{"compound": "CuLaCaS3", "space_group": "Pnma, No. 62", "method": "r²SCAN shifted to the HSE06 gap", "n (E ∥ a, λ = 589 nm)": 2.83, "refractive index n_b at 589 nm": 2.80, "n (E ∥ c, λ = 589 nm)": 2.93}